First-principles data

SiO2(101) (α-cristobalite, 4.9 single silanols/nm²), band of the Si-O stretch of OH bonded to Si (mixed with the bend of OH bonded to Si; motion of the slab's own bonds; 3 modes per cell) at the reacting site before the step O-H* + SiPh(OMe)3 → O-SiPh(OMe)2* + MeOH, 1.6 nm² supercell
functional: r2SCAN+rVV10
remark: such values missed their lab check in r2SCAN+rVV10
harmonic vibrational frequency of the band's lowest mode: 891 cm⁻¹
harmonic wavenumber of the highest mode in the band: 918 cm⁻¹
vibrational wavenumber (harmonic, probing field normal to the surface): 916 cm⁻¹
infrared absorption wavenumber (harmonic approx., in-plane field): 902 cm⁻¹

InGaZnO4 quenched into the amorphous state at 3 K ps⁻¹, O atom (bonded to 2 In, 1 Ga and 1 Zn; 2.70 Å from the defect) at an O vacancy holding one H (charge -1; as H on metal; the missing O was bonded to 2 Ga and 1 Zn; nearest metals Zn at 1.4 Å, Ga at 1.4 Å, Ga at 2.0 Å, Zn at 3.4 Å and Zn at 3.7 Å)
functional: DFT-r2SCAN
remark: such values missed their lab check; a learned potential made the glass; it may ionize in a larger cell; metals trap two of the electrons, and in HSE06 such forms are almost never as stable as charge +1
nuclear quadrupole coupling constant C_Q of ¹⁷O: 2.51 MHz
quadrupole asymmetry parameter η: 0.67

hydroxyl-terminated m-HfO2 (-111), 2.3 terminal plus 2.3 bridging OH per nm², at a HCl coverage of 1.5 per nm², reaction HCl(g) → HCl(surface, split or whole), surface unit cell of 1.31 nm²
functional: r2SCAN+rVV10
remark: not checked against measurements
mean ΔE_rxn from zero up to this coverage: -1.90 eV
interval-averaged reaction energy (coverage from 0.8/nm² to the current coverage): -1.87 eV

unsupported (101) nanosheet comprising 8 cationic layers of orthorhombic Pbcn-ZrO2, Miller indices referred to a 5.0 × 5.6 × 5.2 Å cell, 2 H2O adsorbed per 41 Å² surface cell on each side
functional: r2SCAN+rVV10
remark: not checked against measurements; the Pbcn crystal isn't quite a minimum; it may have no barrier to the lower form; only metastable
cation layer 1 effective coordination number (layers numbered from the surface, mean of top and bottom): 5.5
cation layer 2 effective coordination number (layers numbered from the surface, mean of top and bottom): 6.2
cation layer 3 effective coordination number (layers numbered from the surface, mean of top and bottom): 5.6
cation layer 4 effective coordination number (layers numbered from the surface, mean of top and bottom): 5.6